compound	symmetry	method	result
SrLi2Se2	I41/amd	SevenNet-0+D3(BJ) (machine-learned potential)	lowest optical phonon at the zone centre (negative if imaginary) -143.5 cm⁻¹
EuMg2La	Fm-3m	PET-OMat-S (machine-learned potential)	lowest optical phonon at the zone centre (negative if imaginary) 88.04 cm⁻¹
MgLuPd4In2	R-3m	MACE-MPA-0 (machine-learned potential)	lowest optical phonon at the zone centre (negative if imaginary) 59.69 cm⁻¹
La2MnRu3As4	P-4m2	SevenNet-0 (machine-learned potential)	lowest optical phonon at the zone centre (negative if imaginary) 35.67 cm⁻¹
NiPdSe2	Pnnm	MACE-MPA-0 (machine-learned potential)	lowest optical phonon at the zone centre (negative if imaginary) -70.43 cm⁻¹
CaLu2O4	Fd-3m	PBEsol	lowest optical phonon at the zone centre (negative if imaginary) 70.80 cm⁻¹; mean electronic relative permittivity 3.910; long-wavelength refractive index (mean over directions) 1.977; birefringence (extraordinary less ordinary index) 0.000
Sr2Pd2Ag	Immm	r2SCAN	lowest optical phonon at the zone centre (negative if imaginary) 70.94 cm⁻¹
ZrIr2Si2	I4/mmm	SevenNet-l3i5 (machine-learned potential)	lowest optical phonon at the zone centre (negative if imaginary) 81.45 cm⁻¹